compound & space group & system & functional & remark & result \\
\hline
HfPtPdZn & I-4m2 & - & HSE & - & compression modulus 177 GPa \\
orthorhombic ScNi$_{2}$In & Immm & - & HISS & - & average DOS within approximately ±0.4 eV of the Fermi level 0.427 states/eV per atom \\
Hf3ZrN2 & Amm2 & - & GGA-PBEsol & - & atomic volume 15.2 Å³/atom \\
tetragonal AgAl$_{3}$As$_{2}$Te$_{2}$ & P-4m2 & - & PET-MAD-S 1.6 (machine-learned potential) & - & compression modulus 55 GPa \\
MgGa2S3Se & P1 & on the lattice of CdGa2S3Se & r²SCAN & - & mean NN distance 2.335 Å; average Mg-site bond length (4 nearest neighbors) 2.509 Å \\
KVOBr3Cl & P1 & +0.75% biaxial strain in the (001) plane & DSH & - & computed band gap 3.56 eV \\
trigonal Sc$_{3}$C$_{2}$ & P-3m1 & 10 GPa & LDA & - & atomic volume 13.0 Å³/atom \\
YInO3 & Pnma & +1.5% biaxial strain in the (001) plane & DSH+SOC & - & computed minimum direct band gap 5.265 eV \\
Li3Ga & Fm-3m & -2.4% biaxial strain in the (110) plane & LDA & without LO-TO splitting & highest phonon wavenumber at q = 0 (without LO–TO splitting) 460 cm⁻¹ \\
trigonal Ba$_{2}$Zn$_{3}$ & P-3m1 & - & GGA-PBEsol & - & wavenumber of the lowest-lying optical phonon at the Brillouin zone centre (negative if imaginary) 30.41 cm⁻¹; basal-plane resistivity due to electron-phonon scattering at room temperature 45.44 μΩ cm; phonon-limited electrical resistivity ρ$_{c}$ at room temperature 103.7 μΩ cm; λ 0.606; conduction-electron mean free path at room temperature 4.331 nm \\
hexagonal MgCN$_{2}$ & P6$_{3}$/mmc & -3.6% strain along the [1-100] axis, no transverse cell relaxation & TASK & - & computed band gap 4.98 eV \\
cubic TaAlCu$_{4}$ & F-43m & - & HSE & - & atomic volume 13.4 Å³/atom \\
Zr3Te2Se & R32 & - & HISS & - & wavenumber of the lowest-lying optical phonon at the Brillouin zone centre (negative if imaginary) 120.1 cm⁻¹ \\
rhombohedral SrHfP$_{2}$ & R-3m & - & mBEEF & - & average DOS within approximately ±0.2 eV of the Fermi level 0.080 states/eV per atom \\
monoclinic Fe$_{8}$Co$_{3}$Ni & C2/m & - & GGA-PBEsol & - & average distance between Co and its 8 nearest neighbours 2.427 Å; average distance between Ni and its 8 nearest neighbours 2.437 Å \\
rhombohedral Mg$_{2}$SiGeSe$_{6}$ & R3 & - & rMS-RPBEl & doubtful: the cell isn't fully relaxed & computed minimum direct band gap 0.762 eV \\